Calculated properties

[r²SCAN+D3(BJ)] hexagonal LuHAt2 in P63/mmc: lowest optical phonon frequency at Γ (imaginary shown as negative) = 10.99 cm⁻¹
[DFT-PBEsol] trigonal In3PAsSb in P3m1: average volume per atom = 29 Å^3/atom
[DFT-r2SCAN] cubic Cu2As in Fm-3m: C44 = 45.05 GPa, Poisson's ratio (Voigt–Reuss–Hill average) = 0.373, longitudinal sound speed in the polycrystalline material = 4.551 km s⁻¹, transverse wave speed c_T in a polycrystalline solid = 2.050 km s⁻¹, Θ_D (elastic) = 278.2 K
[HSE06+D3(BJ)] monoclinic As4Se5 in P21/m, at 3 GPa: lowest optical phonon frequency at Γ (imaginary shown as negative) = 27.40 cm⁻¹
[DFT-HSE06] orthorhombic TiCrMo in Imma: formation energy from the elements = 0.3 eV atom⁻¹
[optB88-vdW] Zn2SCl2 in P-3m1: formation energy from the elements = -1.1 eV atom⁻¹
[DFT-HSE06] rhombohedral Pb2Ge2STe3 in R3m (remark: without LO-TO splitting): highest optical phonon frequency at Γ = 205 cm⁻¹
[HSEsol] hexagonal BaAuSn in P63/mmc, -0.75% biaxial strain in the (11-20) plane: lowest optical phonon frequency at Γ (imaginary shown as negative) = 37.53 cm⁻¹
[DFT-HSE06] KNaLiVTe4 in I-4: formation energy from the elements = -0.7 eV atom⁻¹
[rVV10] cubic ordered Sr0.25Ca0.75Cl2 in Pm-3m: hole eff. mass (directional harmonic avg.) = 0.972 m_0, G_VRH = 13.81 GPa, Young's modulus (Voigt–Reuss–Hill average) = 37.41 GPa, highest phonon frequency at q = 0 for the cell used in the calculation = 232.1 cm⁻¹, Poisson's ratio (Voigt–Reuss–Hill average) = 0.355, longitudinal sound speed in the polycrystalline material = 4.832 km s⁻¹
[PBEsol+DMFT] FeAlO4 in P21/c, on the lattice of RuAlO4: largest persistent d-electron local moment in the paramagnet = 2.919 μB, largest instantaneous d-shell magnetic moment = 3.176 μB
[PET-OMAD-S (machine-learned potential)] rhombohedral InGa4N2As3 in R3m, at 3 GPa: average volume per atom = 18 Å^3/atom
[MACE-MPA-0+D3(BJ) (machine-learned potential)] Sc2GaN3 in I4/mmm, +1% biaxial strain in the (001) plane: strain-induced change in total energy = 2.145 meV per atom, mean in-plane stress (negative in compression) = 3.115 GPa
[DFT-r2SCAN] rhombohedral Zn2ZrTiO6 in R3 (remark: without LO-TO splitting): highest optical phonon frequency at Γ = 756 cm⁻¹
[MACE-MPA-0 (machine-learned potential)] tetragonal Hf8Rh2AgAu in I4/mmm: average volume per atom = 20 Å^3/atom
[r²SCAN+D3(BJ)-ATM] ZrHf2B6 in P6/mmm: average DOS within approximately ±0.2 eV of the Fermi level = 0.091 states/eV per atom
[HISS] cubic TaAlRu4 in F-43m: calculated bandgap energy = 0.0 eV
[DFT-HSE06] Zn3Cd2In2S8 in F222, -3.6% biaxial strain in the (001) plane, other dimensions held: calculated lowest direct bandgap = 2.513 eV, strain-induced change in total energy = 23.60 meV per atom, mean in-plane stress (negative in compression) = -4.848 GPa
[r²SCAN+rVV10] rhombohedral NaCoF6 in R-3, on the lattice of NaIrF6: average DOS within approximately ±0.2 eV of the Fermi level = 0.634 states/eV per atom, spin polarization P close to the Fermi level = -100 %, highest spin moment of any atom = 1.408 μB
[rVV10] monoclinic Y3C2 in C2/m: average DOS within approximately ±0.4 eV of the Fermi level = 0.463 states/eV per atom
[DFT-r2SCAN] IrIn6 in P4/mmm: lowest optical phonon frequency at Γ (imaginary shown as negative) = 12.50 cm⁻¹
[DFT-PBEsol] trigonal GaInAl2O6 in P-3m1: calculated bandgap energy = 2.6 eV
[DFT-r2SCAN] cubic GdCu4In in F-43m: average volume per atom = 16 Å^3/atom
[DFT-PBEsol] orthorhombic WSe3 in Pbcm: G_VRH = 4.47 GPa, Young's modulus (Voigt–Reuss–Hill average) = 11.29 GPa, highest phonon frequency at q = 0 for the cell used in the calculation = 338.6 cm⁻¹, Poisson's ratio (Voigt–Reuss–Hill average) = 0.264, longitudinal sound speed in the polycrystalline material = 1.732 km s⁻¹, transverse wave speed c_T in a polycrystalline solid = 0.982 km s⁻¹
[DFT-PBEsol] rhombohedral ordered ZnS0.6Te0.4 in R3m: compression modulus = 63 GPa
[r²SCAN+D3(BJ)] GeSnS2Se2 in Cm: a-axis lattice constant = 13.64 Å, unit-cell parameter b = 3.631 Å, unit-cell edge length c = 6.281 Å, calculated density = 4.971 g cm⁻³, average nearest-neighbor distance = 2.497 Å, average nearest-neighbor distance around Ge (CN = 6) = 2.512 Å
[DFT-r2SCAN] tetragonal BeZnGe2As4 in I-4 (remark: without LO-TO splitting): highest optical phonon frequency at Γ = 508 cm⁻¹
[DFT-PBEsol] K2SCl4IBr in I4: hole eff. mass (directional harmonic avg.) = 1.215 m_0, G_VRH = 5.08 GPa, Young's modulus (Voigt–Reuss–Hill average) = 13.46 GPa, highest phonon frequency at q = 0 for the cell used in the calculation = 338.1 cm⁻¹, E_mix (ref. K2SCl4Br2 and K2SCl4I2, both I4/m) = 4.542 meV per atom, Poisson's ratio (Voigt–Reuss–Hill average) = 0.325
[DFT-r2SCAN] tetragonal FeRh2In in P4/mmm: average volume per atom = 15 Å^3/atom
[HISS] hexagonal Hf4ZnO2S in P-6m2: calculated bandgap energy = 0.0 eV
[DFT-PBEsol] tetragonal Mg2ZnN2 in I4/mmm: calculated lowest direct bandgap = 0.465 eV
[LAK] tetragonal AuNi2Zn in I-4m2: average DOS within approximately ±0.2 eV of the Fermi level = 1.117 states/eV per atom, average Fermi velocity = 2.299 10⁵ m/s